DFT results

freestanding (101)-oriented tetragonal HfO2 (P42/nmc) thin film with a thickness of 3 cation layers, (a, b, c) = (3.6, 3.6, 5.2) Å for indexing, 2:1 F-for-O exchange on both faces, 4 O replaced per face per 45 Å² cell
functional: r2SCAN on r2SCAN+rVV10 geometries
remark: not checked against measurements
bulk energy difference ΔE, parent phase minus monoclinic (P21/c) phase: 147.5 meV per cation

unsupported 4-cation-layer (001) slab cleaved from ferroelectric o-ZrO2 (Pca21), polar direction [001], H2O taken up on top and bottom (2 each per 27 Å² cell), faces identified by the polarization of the freshly cut slab
functional: HSE06 on r2SCAN+rVV10 geometries
remark: not checked against measurements
bulk energy difference ΔE, parent phase minus monoclinic (P21/c) phase: 62.7 meV per cation

unsupported 10-cation-layer (011) slab cleaved from ferroelectric o-Hf0.5Zr0.5O2 (Pca21), [001] polar axis, Hf and Zr on alternating atomic planes, pristine surfaces
functional: PBEsol on r2SCAN+rVV10 geometries
remark: not checked against measurements
bulk energy difference ΔE, parent phase minus monoclinic (P21/c) phase: 55.2 meV per cation